First-principles data

According to r²SCAN, the monoclinic Cu2SiTe3 (010) surface in Cc (thickness t = 12.5 Å) (remark: doubtful: it includes the strain energy of another functional's geometry) has a surface energy of 0.4 J m-2. At the GGA-PBEsol level, monoclinic Au3Ag2Zn2 in C2/m shows a mean density of states in a window of roughly ±0.2 eV centred on EF of 0.261 states/eV per atom, a G_Hill of 30.67 GPa, a VRH-averaged elastic modulus E of 85.64 GPa, a Poisson's ratio (Hill) of 0.396, a longitudinal sound speed in the polycrystalline material of 3.587 km s⁻¹ and a transverse acoustic velocity vT in polycrystalline form of 1.488 km s⁻¹. According to PBEsol+D3(BJ), the (001) surface of MgLa2 in Cmcm (11.4 Å film) (remark: doubtful: the cells may differ in a second way, such as a distortion that only some of them made, so their differences needn't come from the stated change) has a work function of 3.2 eV. According to HSE, Fe2Zr3Si4 in C2/m (remark: doubtful: it includes the strain energy of another functional's geometry) has a formation energy from the elements of -0.6 eV per atom. At the r²SCAN level, an yttrium substitutional on strontium (YSr) in tetragonal STO in I4/mcm (1 in every 8 substituted) (remark: doubtful) shows a cell spin magnetic moment of 0.407 Bohr magnetons and a maximum local spin moment of 0.043 Bohr magnetons. According to r²SCAN, trigonal NaTlSbCl6 in P312 has a mean density of states in a window of roughly ±0.4 eV centred on EF of 0.289 states/eV per atom. At the PBEsol+D3 level, the tetragonal Cs2MgI4 (100) surface in I4/mmm (thickness t = 5.8 Å) shows a valence band maximum below the vacuum level of 5.1 eV. At the r²SCAN level, orthorhombic Ti3Pt4Si4 in Immm shows a volume per atom of 15 Å³/atom. According to BLYP, the hexagonal Li2IrSi3 (10-10) surface in P6_3/mmc (thickness t = 12.9 Å) has a mean density of states in a window of roughly ±0.2 eV centred on EF of 0.253 states/eV per atom. At the LDA level, a neutral Se-on-Hg antisite (site 1 of 2) in CdHgZnSe3 in P3m1 (36-atom cell) shows a theoretical widest band gap in the vicinity of the Fermi level of 0.411 eV and a theoretical E_LUMO − E_HOMO of 0.411 eV. At the GGA-PBEsol level, BaNb2O6 in C2/m shows a G_Hill of 40.49 GPa, a VRH-averaged elastic modulus E of 105.3 GPa, a Poisson's ratio (Hill) of 0.301, a longitudinal sound speed in the polycrystalline material of 5.329 km s⁻¹ and a transverse acoustic velocity vT in polycrystalline form of 2.845 km s⁻¹. According to r2SCAN+SOC, tetragonal GaAl2P2Sb in I-4m2 has a volume per atom of 23 Å³/atom. At the rev-vdW-DF2 level, the monoclinic GaAl2N3 (010) surface in Cc (thickness t = 4.7 Å) shows a valence band maximum below the vacuum level of 5.4 eV. According to rev-vdW-DF2, 1T-NbS2 in P-3m1 has a volume per atom of 19 Å³/atom. At the HSE level, I substituting for S (site 2 of 2) in MgZnS2 in Pna21 (1 in 16) (remark: doubtful: it includes the strain energy of another functional's geometry) shows a substitution energy of 3.2 eV. At the r²SCAN level, cubic VMnFeCo in F-43m (remark: doubtful) shows a mean density of states in a window of roughly ±0.4 eV centred on EF of 0.359 states/eV per atom, a spin polarization near EF of 42.91 % and a maximum local spin moment of 3.139 Bohr magnetons. According to GGA-PBEsol, the orthorhombic ordered Hg0.2Zn0.8Te (100) surface in Imm2 (thickness t = 8.7 Å) has a conduction band minimum below the vacuum level of 3.6 eV. At the PBEsol+SOC level, tetragonal RhPtNi2 in P4mm shows a mean density of states in a window of roughly ±0.2 eV centred on EF of 1.802 states/eV per atom, a maximum local spin moment of 0.482 Bohr magnetons and a largest single-atom μ_orb (magnitude) of 0.042 Bohr magnetons. According to r²SCAN, a cobalt substitutional on silver (CoAg) in orthorhombic BaScAgS2Se in Cmcm (1 in every 6 substituted) (remark: doubtful: the run may have ended in a false, metastable or unconverged electronic or spin state) has a substitution energy of 0.0 eV. According to mTASK, the monoclinic Sc3Se2S2 (001) surface in C2/m (thickness t = 6.4 Å) has a mean density of states in a window of roughly ±0.2 eV centred on EF of 0.363 states/eV per atom. According to HSE, tetragonal Ag2ZnBr4 in P-42m has a hole eff. mass (directional harmonic avg.) of 1.055 m_e. At the MACE-MPA-0 (machine-learned potential) level, SrCl4 in P-1 shows a lowest optical phonon frequency at Γ (imaginary shown as negative) of 34.85 cm-1. According to GGA-PBEsol, a neutral aluminum-site vacancy (VAl) (next to 6 Al, 3 Cu and 3 Pt) in rhombohedral Pt2Cu3Al2 in R3m (28-atom supercell, elemental reference states) has an energy of formation of 1.5 eV. According to r²SCAN, tetragonal ordered Hf0.6Zr0.4C in I4/mmm has a volume per atom of 13 Å³/atom.